## fluorinated rutile TiO2(110), with 5.2 terminal F and 5.2 bridging F per nm², etch step *TiF + *O + HF(g) + H2O(g) → *TiF-F + *O-H + H2O(g) (HF splitting its H-F bond over TiF and O, with H2O as the proton's relay), 1.15 nm² cell
r2SCAN+rVV10 results
remark: sensitive to the slab's thickness; the surface is metastable, as it has a lower form
zero-point correction to the co-adsorption energy of both molecules before reaction: 0.16 eV
zero-point correction to the reaction energy (from the separated reactants to the separated products): 0.15 eV